DFT results

- CaPd$_2$SiP (I4mm, tetragonal): DFT (PBEsol) bulk modulus K 124 GPa
- RbKPtTe$_2$ (Imm2, orthorhombic), neutral Pt-site vacancy, 40-atom supercell: v2-sregTM net spin magnetisation per cell 1.95 Bohr magnetons, largest local magnetic moment (spin contribution) 0.217 Bohr magnetons